HSE06 run on ordered InTe0.5S0.5 (space group Pmn2_1) (remark: doubtful: the k-points may have missed a band edge, or a crossing of bands) finished: calculated Eg = 1.32 eV
r2SCAN+D3(BJ) run on ordered Hf0.8Zr0.2Se1.2Te0.8 (space group P3m1), As_Te (site 2 of 4), 1 in 12 finished: density of states within about 0.4 eV of the Fermi energy = 0.178 states/eV per atom
PET-MAD-S 1.6 (machine-learned potential) run on CaMgAuAl (space group C2/m) finished: heat of formation = -0.56 eV/atom
r²SCAN run on Hf2TaSSe5, 2D slab finished: lattice parameter along the a axis = 3.652 Å, cell parameter along the b axis = 19.04 Å, thickness t measured between outermost atomic centres = 3.213 Å
r²SCAN run on ordered Ba2.5Sr2.5Mg (space group C2/m), V_Mg[0], 36-atom cell finished: average outward displacement of the defect's nearest neighbors = 0.028 Å, maximum host-atom displacement = 0.225 Å
r²SCAN run on Y6RhZn5 (space group Cmmm), (0 1 0) facet, 14.8 Å film finished: surface energy per unit area = 1.19 J m⁻²
HSE06 run on La2SnO5 (space group Pbam), (1 0 0) facet, 9.8 Å film finished: conduction band minimum below the vacuum level = 3.01 eV
MS0 run on CsAuSe2S (space group C2/c), (001) surface, 7.0 Å film finished: conduction band minimum below the vacuum level = 2.90 eV
HISS run on TiMoAlN (space group P-3m1) finished: density of states within about 0.4 eV of the Fermi energy = 0.441 states/eV per atom
LDA run on ordered Hg0.5Zn0.5Se0.75Te0.25 (space group P-4m2), Se_Te[0], 32-atom cell, from the pure elements (remark: doubtful: it includes the strain energy of another functional's geometry) finished: ΔEf = -0.09 eV
LDA run on Ti2IrSi2 (space group P4/mbm), (1 0 0) facet, 9.1 Å film (remark: doubtful: it includes the strain energy of another functional's geometry) finished: surface energy per unit area = 2.57 J m⁻²
r2SCAN+D3(BJ)-ATM run on Cs2ZnS2 (space group Ibam), He_i[0], 30-atom cell, from the pure elements finished: ΔEf = 0.18 eV
PBEsol run on Pd2Sn (space group P-62m), (10-10) facet, 6.4 Å film finished: calculated Eg = 0.00 eV; vs expt.: bulk Pd2Sn (C37, Pnma): band gap 0 eV (a metal, no gap)
r2SCAN+rVV10 run on Fe3Co2Pd (space group P4/mmm), (1 1 0) facet, 7.7 Å film finished: E_vac − EF = 4.85 eV
r2SCAN+D3(BJ) run on NaBaTa2O6 (space group Cmmm), V_Ta[0], 30-atom cell finished: density of states within about 0.4 eV of the Fermi energy = 0.598 states/eV per atom
PBEsol run on Ti8Cd3Cu (space group C2/m) finished: calculated Eg = 0.00 eV